Computed values

* rock-salt ScP (Fm-3m): PBEsol (remark: doubtful) density of electronic states g(E) within roughly 0.4 eV on either side of the Fermi level 0.140 states/eV per atom
* Sr2PtAgAs2 (P-6m2), neutral Pt antisite on the Ag site, periodic cell with 24 atoms: PBEsol (remark: doubtful: the average over energy may be far from the value at the Fermi level itself, and can even change the other way) density of electronic states g(E) within roughly 0.4 eV on either side of the Fermi level 0.389 states/eV per atom
* HfZr2TaS8, Y at the Zr position (site 1 of 2) in a sheet, substituted fraction x = 1/4: PBE density of electronic states g(E) within roughly 0.4 eV on either side of the Fermi level 0.192 states/eV per atom
* TiMoN2 (P-6): PBEsol density of electronic states g(E) within roughly 0.4 eV on either side of the Fermi level 0.291 states/eV per atom
* ordered Sn0.25Si1.25Ge0.5C (P3m1): GFN1-xTB (tight binding) density of electronic states g(E) within roughly 0.4 eV on either side of the Fermi level 0.139 states/eV per atom
* L21 MnNi2Sb, Al at the Ni position, substituted fraction x = 1/16: LAK density of electronic states g(E) within roughly 0.4 eV on either side of the Fermi level 0.417 states/eV per atom, spin polarization P close to the Fermi level -14.43 %, total magnetic moment per cell 34.53 μB, largest local magnetic moment (spin contribution) 3.912 μB
* NbMo3Se8 (Imm2): optB88-vdW (remark: doubtful: the average over energy may be far from the value at the Fermi level itself, and can even change the other way) density of electronic states g(E) within roughly 0.4 eV on either side of the Fermi level 0.282 states/eV per atom
* In3NAs2 (P3m1), Ge substituting for As (site 1 of 2), 25% Ge: rev-vdW-DF2 density of electronic states g(E) within roughly 0.4 eV on either side of the Fermi level 0.204 states/eV per atom
* molybdenum diarsenide (MoAs2) (C2/m): PBE density of electronic states g(E) within roughly 0.4 eV on either side of the Fermi level 0.387 states/eV per atom
* Li6PtPb2 (P-62m), Sn at the Pb position, substituted fraction x = 1/6: PBEsol (remark: doubtful) density of electronic states g(E) within roughly 0.4 eV on either side of the Fermi level 0.258 states/eV per atom
* zinc-blende gallium bismide, In at the Ga position, substituted fraction x = 1/16: PBEsol density of electronic states g(E) within roughly 0.4 eV on either side of the Fermi level 0.114 states/eV per atom
* ordered Ta0.5Nb0.5C (P1), Mo at the Nb position (site 2 of 3), substituted fraction x = 1/6: r²SCAN density of electronic states g(E) within roughly 0.4 eV on either side of the Fermi level 0.319 states/eV per atom
* Ca3Ag (Pm-3m): PW91 (remark: doubtful) density of electronic states g(E) within roughly 0.4 eV on either side of the Fermi level 0.963 states/eV per atom
* PdPtSi (P-62m): vdW-DF-C09 (remark: doubtful) density of electronic states g(E) within roughly 0.4 eV on either side of the Fermi level 0.188 states/eV per atom
* WSiC2 (P63mc): PBE density of electronic states g(E) within roughly 0.4 eV on either side of the Fermi level 0.400 states/eV per atom
* ordered W0.75Mo0.25S0.5Te1.5 (Pm): r²SCAN density of electronic states g(E) within roughly 0.4 eV on either side of the Fermi level 0.249 states/eV per atom